{"formula": "non-crystalline Sb43Se28Si19Te10", "xc": "r²SCAN+rVV10", "remark": "a learned potential made the glass; this method failed its lab check; its conductivities tend to be low", "Allen-Feldman thermal conductivity (100 K) [W/(m K)]": 0.125, "Allen-Feldman thermal conductivity (150 K) [W/(m K)]": 0.130, "Allen-Feldman thermal conductivity (200 K) [W/(m K)]": 0.133, "Allen-Feldman thermal conductivity (250 K) [W/(m K)]": 0.134, "Allen-Feldman thermal conductivity (400 K) [W/(m K)]": 0.136, "Allen-Feldman thermal conductivity (500 K) [W/(m K)]": 0.136}
{"formula": "non-crystalline S0.5Ge0.3Se0.2", "xc": "r²SCAN+rVV10", "remark": "a learned potential made the glass; this method failed its lab check; its conductivities tend to be low", "Allen-Feldman thermal conductivity (600 K) [W/(m K)]": 0.184}
{"formula": "amorphous La47Al28Hf25 oxynitride with 44% N", "xc": "r²SCAN+rVV10", "remark": "a learned potential made the glass; this method failed its lab check; its conductivities tend to be low", "Allen-Feldman thermal conductivity (100 K) [W/(m K)]": 0.370, "Allen-Feldman thermal conductivity (150 K) [W/(m K)]": 0.498, "Allen-Feldman thermal conductivity (200 K) [W/(m K)]": 0.593, "Allen-Feldman thermal conductivity (250 K) [W/(m K)]": 0.660, "Allen-Feldman thermal conductivity (400 K) [W/(m K)]": 0.767, "Allen-Feldman thermal conductivity (500 K) [W/(m K)]": 0.799}
{"formula": "amorphous H40N30Si30 at 2.188 g/cm³", "xc": "r²SCAN+rVV10", "remark": "a learned potential made the glass; this method failed its lab check; its conductivities tend to be low", "Allen-Feldman thermal conductivity (600 K) [W/(m K)]": 0.945}
{"formula": "non-crystalline Si0.7Al0.13Zr0.09Y0.08OxNy (N/(N+O) = 0.38)", "xc": "r²SCAN+rVV10", "remark": "a learned potential made the glass; this method failed its lab check; its conductivities tend to be low", "Allen-Feldman thermal conductivity (600 K) [W/(m K)]": 1.23}
{"formula": "non-crystalline Si0.77Zn0.23O1.77", "xc": "r²SCAN+rVV10", "remark": "a learned potential made the glass; the cells have voids; this method failed its lab check; its conductivities tend to be low", "Allen-Feldman thermal conductivity (100 K) [W/(m K)]": 0.423, "Allen-Feldman thermal conductivity (150 K) [W/(m K)]": 0.570, "Allen-Feldman thermal conductivity (200 K) [W/(m K)]": 0.672, "Allen-Feldman thermal conductivity (250 K) [W/(m K)]": 0.745, "Allen-Feldman thermal conductivity (400 K) [W/(m K)]": 0.876, "Allen-Feldman thermal conductivity (500 K) [W/(m K)]": 0.924}
{"formula": "non-crystalline Si0.67La0.2Al0.13O1.835", "xc": "r²SCAN+rVV10", "remark": "a learned potential made the glass; this method failed its lab check; its conductivities tend to be low", "Allen-Feldman thermal conductivity (100 K) [W/(m K)]": 0.376, "Allen-Feldman thermal conductivity (150 K) [W/(m K)]": 0.515, "Allen-Feldman thermal conductivity (200 K) [W/(m K)]": 0.613, "Allen-Feldman thermal conductivity (250 K) [W/(m K)]": 0.684, "Allen-Feldman thermal conductivity (400 K) [W/(m K)]": 0.811, "Allen-Feldman thermal conductivity (500 K) [W/(m K)]": 0.857}
{"formula": "non-crystalline Te0.8Ge0.2", "xc": "r²SCAN+rVV10", "remark": "a learned potential made the glass; this method failed its lab check; its conductivities tend to be low", "Allen-Feldman thermal conductivity (100 K) [W/(m K)]": 0.118, "Allen-Feldman thermal conductivity (150 K) [W/(m K)]": 0.122, "Allen-Feldman thermal conductivity (200 K) [W/(m K)]": 0.123, "Allen-Feldman thermal conductivity (250 K) [W/(m K)]": 0.124, "Allen-Feldman thermal conductivity (400 K) [W/(m K)]": 0.125, "Allen-Feldman thermal conductivity (500 K) [W/(m K)]": 0.125}
{"formula": "non-crystalline Hf0.7Ta0.16Si0.14O2.08", "xc": "r²SCAN+rVV10", "remark": "a learned potential made the glass; this method failed its lab check; its conductivities tend to be low", "Allen-Feldman thermal conductivity (100 K) [W/(m K)]": 0.365, "Allen-Feldman thermal conductivity (150 K) [W/(m K)]": 0.506, "Allen-Feldman thermal conductivity (200 K) [W/(m K)]": 0.614, "Allen-Feldman thermal conductivity (250 K) [W/(m K)]": 0.695, "Allen-Feldman thermal conductivity (400 K) [W/(m K)]": 0.829, "Allen-Feldman thermal conductivity (500 K) [W/(m K)]": 0.872}
{"formula": "amorphous Si39Hf36Al25 oxide", "xc": "r²SCAN+rVV10", "remark": "a learned potential made the glass; this method failed its lab check; its conductivities tend to be low", "Allen-Feldman thermal conductivity (600 K) [W/(m K)]": 0.826}
{"formula": "non-crystalline Si0.95Zr0.05OxNy (N/(N+O) = 0.59)", "xc": "r²SCAN+rVV10", "remark": "a learned potential made the glass; this method failed its lab check; its conductivities tend to be low", "Allen-Feldman thermal conductivity (100 K) [W/(m K)]": 0.431, "Allen-Feldman thermal conductivity (150 K) [W/(m K)]": 0.674, "Allen-Feldman thermal conductivity (200 K) [W/(m K)]": 0.860, "Allen-Feldman thermal conductivity (250 K) [W/(m K)]": 1.00, "Allen-Feldman thermal conductivity (400 K) [W/(m K)]": 1.25, "Allen-Feldman thermal conductivity (500 K) [W/(m K)]": 1.34}
{"formula": "non-crystalline Hf0.56Al0.2Zr0.17Nb0.07O1.935", "xc": "r²SCAN+rVV10", "remark": "a learned potential made the glass; this method failed its lab check; its conductivities tend to be low", "Allen-Feldman thermal conductivity (600 K) [W/(m K)]": 1.01}
{"formula": "non-crystalline Si0.63H0.19N0.18 (ρ = 2.310 g/cm³)", "xc": "r²SCAN+rVV10", "remark": "a learned potential made the glass; this method failed its lab check; its conductivities tend to be low", "Allen-Feldman thermal conductivity (100 K) [W/(m K)]": 0.379, "Allen-Feldman thermal conductivity (150 K) [W/(m K)]": 0.515, "Allen-Feldman thermal conductivity (200 K) [W/(m K)]": 0.599, "Allen-Feldman thermal conductivity (250 K) [W/(m K)]": 0.652, "Allen-Feldman thermal conductivity (400 K) [W/(m K)]": 0.730, "Allen-Feldman thermal conductivity (500 K) [W/(m K)]": 0.753}
{"formula": "non-crystalline Zr0.77Al0.23OxNy (N/(N+O) = 0.28)", "xc": "r²SCAN+rVV10", "remark": "a learned potential made the glass; this method failed its lab check; its conductivities tend to be low", "Allen-Feldman thermal conductivity (600 K) [W/(m K)]": 1.17}
{"formula": "non-crystalline B0.42N0.36Si0.22 (ρ = 2.821 g/cm³)", "xc": "r²SCAN+rVV10", "remark": "a learned potential made the glass; this method failed its lab check; its conductivities tend to be low", "Allen-Feldman thermal conductivity (600 K) [W/(m K)]": 1.66}
{"formula": "non-crystalline Ge14Se47Te39", "xc": "r²SCAN+rVV10", "remark": "a learned potential made the glass; this method failed its lab check; its conductivities tend to be low", "Allen-Feldman thermal conductivity (100 K) [W/(m K)]": 0.122, "Allen-Feldman thermal conductivity (150 K) [W/(m K)]": 0.127, "Allen-Feldman thermal conductivity (200 K) [W/(m K)]": 0.129, "Allen-Feldman thermal conductivity (250 K) [W/(m K)]": 0.130, "Allen-Feldman thermal conductivity (400 K) [W/(m K)]": 0.131, "Allen-Feldman thermal conductivity (500 K) [W/(m K)]": 0.131}
{"formula": "non-crystalline Si0.95C0.05 (ρ = 2.349 g/cm³)", "xc": "r²SCAN+rVV10", "remark": "a learned potential made the glass; this method failed its lab check; its conductivities tend to be low", "Allen-Feldman thermal conductivity (600 K) [W/(m K)]": 0.840}
{"formula": "non-crystalline Si0.65Al0.13Y0.13B0.09O1.825", "xc": "r²SCAN+rVV10", "remark": "a learned potential made the glass; this method failed its lab check; its conductivities tend to be low", "Allen-Feldman thermal conductivity (100 K) [W/(m K)]": 0.418, "Allen-Feldman thermal conductivity (150 K) [W/(m K)]": 0.572, "Allen-Feldman thermal conductivity (200 K) [W/(m K)]": 0.679, "Allen-Feldman thermal conductivity (250 K) [W/(m K)]": 0.756, "Allen-Feldman thermal conductivity (400 K) [W/(m K)]": 0.895, "Allen-Feldman thermal conductivity (500 K) [W/(m K)]": 0.946}
{"formula": "non-crystalline Ta0.67Ti0.13Ge0.12Hf0.08O2.335", "xc": "r²SCAN+rVV10", "remark": "a learned potential made the glass; this method failed its lab check; its conductivities tend to be low", "Allen-Feldman thermal conductivity (100 K) [W/(m K)]": 0.359, "Allen-Feldman thermal conductivity (150 K) [W/(m K)]": 0.487, "Allen-Feldman thermal conductivity (200 K) [W/(m K)]": 0.581, "Allen-Feldman thermal conductivity (250 K) [W/(m K)]": 0.651, "Allen-Feldman thermal conductivity (400 K) [W/(m K)]": 0.772, "Allen-Feldman thermal conductivity (500 K) [W/(m K)]": 0.813}
{"formula": "non-crystalline Al0.42Hf0.36Y0.22O1.68", "xc": "r²SCAN+rVV10", "remark": "a learned potential made the glass; this method failed its lab check; its conductivities tend to be low", "Allen-Feldman thermal conductivity (100 K) [W/(m K)]": 0.397, "Allen-Feldman thermal conductivity (150 K) [W/(m K)]": 0.570, "Allen-Feldman thermal conductivity (200 K) [W/(m K)]": 0.703, "Allen-Feldman thermal conductivity (250 K) [W/(m K)]": 0.803, "Allen-Feldman thermal conductivity (400 K) [W/(m K)]": 0.969, "Allen-Feldman thermal conductivity (500 K) [W/(m K)]": 1.02}
{"formula": "non-crystalline Hf0.52Sc0.48OxNy (N/(N+O) = 0.5)", "xc": "r²SCAN+rVV10", "remark": "a learned potential made the glass; this method failed its lab check; its conductivities tend to be low", "Allen-Feldman thermal conductivity (600 K) [W/(m K)]": 1.00}
{"formula": "non-crystalline Si0.79Al0.12Zr0.09OxNy (N/(N+O) = 0.66)", "xc": "r²SCAN+rVV10", "remark": "a learned potential made the glass; this method failed its lab check; its conductivities tend to be low", "Allen-Feldman thermal conductivity (600 K) [W/(m K)]": 1.46}
{"formula": "non-crystalline Al0.54Ba0.25Si0.16B0.05O1.455", "xc": "r²SCAN+rVV10", "remark": "a learned potential made the glass; this method failed its lab check; its conductivities tend to be low", "Allen-Feldman thermal conductivity (100 K) [W/(m K)]": 0.342, "Allen-Feldman thermal conductivity (150 K) [W/(m K)]": 0.475, "Allen-Feldman thermal conductivity (200 K) [W/(m K)]": 0.569, "Allen-Feldman thermal conductivity (250 K) [W/(m K)]": 0.636, "Allen-Feldman thermal conductivity (400 K) [W/(m K)]": 0.750, "Allen-Feldman thermal conductivity (500 K) [W/(m K)]": 0.787}
{"formula": "amorphous Si50La31Zr19 oxynitride with 39% N", "xc": "r²SCAN+rVV10", "remark": "a learned potential made the glass; this method failed its lab check; its conductivities tend to be low", "Allen-Feldman thermal conductivity (600 K) [W/(m K)]": 0.819}
{"formula": "non-crystalline Nb0.73Ge0.27O2.365", "xc": "r²SCAN+rVV10", "remark": "a learned potential made the glass; this method failed its lab check; its conductivities tend to be low", "Allen-Feldman thermal conductivity (100 K) [W/(m K)]": 0.354, "Allen-Feldman thermal conductivity (150 K) [W/(m K)]": 0.470, "Allen-Feldman thermal conductivity (200 K) [W/(m K)]": 0.549, "Allen-Feldman thermal conductivity (250 K) [W/(m K)]": 0.606, "Allen-Feldman thermal conductivity (400 K) [W/(m K)]": 0.704, "Allen-Feldman thermal conductivity (500 K) [W/(m K)]": 0.737}
{"formula": "non-crystalline Si0.52Al0.35Y0.13OxNy (N/(N+O) = 0.15)", "xc": "r²SCAN+rVV10", "remark": "a learned potential made the glass; this method failed its lab check; its conductivities tend to be low", "Allen-Feldman thermal conductivity (600 K) [W/(m K)]": 1.22}
{"formula": "non-crystalline Si0.41Ca0.25B0.19Al0.15O1.58", "xc": "r²SCAN+rVV10", "remark": "a learned potential made the glass; this method failed its lab check; its conductivities tend to be low", "Allen-Feldman thermal conductivity (600 K) [W/(m K)]": 0.944}
{"formula": "non-crystalline Ti0.85W0.08Zr0.07O2.08", "xc": "r²SCAN+rVV10", "remark": "a learned potential made the glass; this method failed its lab check; its conductivities tend to be low", "Allen-Feldman thermal conductivity (100 K) [W/(m K)]": 0.487, "Allen-Feldman thermal conductivity (150 K) [W/(m K)]": 0.716, "Allen-Feldman thermal conductivity (200 K) [W/(m K)]": 0.883, "Allen-Feldman thermal conductivity (250 K) [W/(m K)]": 1.00, "Allen-Feldman thermal conductivity (400 K) [W/(m K)]": 1.20, "Allen-Feldman thermal conductivity (500 K) [W/(m K)]": 1.27}
{"formula": "non-crystalline B0.59H0.41 (ρ = 1.820 g/cm³)", "xc": "r²SCAN+rVV10", "remark": "a learned potential made the glass; the glass is under strong stress; this method failed its lab check; its conductivities tend to be low", "Allen-Feldman thermal conductivity (100 K) [W/(m K)]": 0.315, "Allen-Feldman thermal conductivity (150 K) [W/(m K)]": 0.442, "Allen-Feldman thermal conductivity (200 K) [W/(m K)]": 0.558, "Allen-Feldman thermal conductivity (250 K) [W/(m K)]": 0.668, "Allen-Feldman thermal conductivity (400 K) [W/(m K)]": 0.919, "Allen-Feldman thermal conductivity (500 K) [W/(m K)]": 1.02}
{"formula": "amorphous C53Si31O10H6 at 2.655 g/cm³", "xc": "r²SCAN+rVV10", "remark": "a learned potential made the glass; this method failed its lab check; its conductivities tend to be low", "Allen-Feldman thermal conductivity (600 K) [W/(m K)]": 1.28}
{"formula": "non-crystalline C0.61H0.26Si0.13 (ρ = 2.072 g/cm³)", "xc": "r²SCAN+rVV10", "remark": "a learned potential made the glass; this method failed its lab check; its conductivities tend to be low", "Allen-Feldman thermal conductivity (100 K) [W/(m K)]": 0.367, "Allen-Feldman thermal conductivity (150 K) [W/(m K)]": 0.570, "Allen-Feldman thermal conductivity (200 K) [W/(m K)]": 0.733, "Allen-Feldman thermal conductivity (250 K) [W/(m K)]": 0.860, "Allen-Feldman thermal conductivity (400 K) [W/(m K)]": 1.10, "Allen-Feldman thermal conductivity (500 K) [W/(m K)]": 1.18}
{"formula": "amorphous Si94Mg6 oxide", "xc": "r²SCAN+rVV10", "remark": "a learned potential made the glass; this method failed its lab check; its conductivities tend to be low", "Allen-Feldman thermal conductivity (100 K) [W/(m K)]": 0.459, "Allen-Feldman thermal conductivity (150 K) [W/(m K)]": 0.635, "Allen-Feldman thermal conductivity (200 K) [W/(m K)]": 0.757, "Allen-Feldman thermal conductivity (250 K) [W/(m K)]": 0.845, "Allen-Feldman thermal conductivity (400 K) [W/(m K)]": 1.00, "Allen-Feldman thermal conductivity (500 K) [W/(m K)]": 1.06}